H atom transfer from adsorbed CH₃CH(CH₃)NCHCNCH(CH₃)CH₃ to the Si-terminated NiSi₂(111) surface, leaving CH₃CH(CH₃)NCHCNC(CH₃)CH₃*
functional: rev-vdW-DF2
remark: this method missed its lab check
activation barrier from the adsorbed reactant: 0.66 eV